DFT results

Task: estimate the GGA-PBEsol result for NpCuS2 (P21/c, #14).
Answer: mean distance from the S site to its first shell of neighbours 2.530 Å

Q: What does HSE give for BeCdHgS3 (Cm)?
A: The mean distance from the S site to its first shell of neighbours is 2.283 Å.

Task: estimate the HSE06+D3 result for BiSbS3 (C2/m, #12).
Answer: mean distance from the S site to its first shell of neighbours 2.761 Å

Task: estimate the rVV10 result for C6N6S3 (P21, #4).
Answer: mean distance from the S site to its first shell of neighbours 1.672 Å

Task: estimate the r²SCAN result for MgZn3W4S16 (C2, #5).
Answer: mean distance from the S site to its first shell of neighbours 2.411 Å

Task: estimate the GGA-PBEsol result for Sn2Cr3S8 (C2/m).
Answer: mean distance from the S site to its first shell of neighbours 2.460 Å

Task: estimate the r2SCAN+D3(BJ) result for BiAs7S12 (Pm, #6).
Answer: mean distance from the S site to its first shell of neighbours 2.471 Å

Task: estimate the r²SCAN result for CuWS4 (P2/c, #13) (remark: doubtful: the result may have an error that comes from the set-up or the analysis).
Answer: mean distance from the S site to its first shell of neighbours 2.368 Å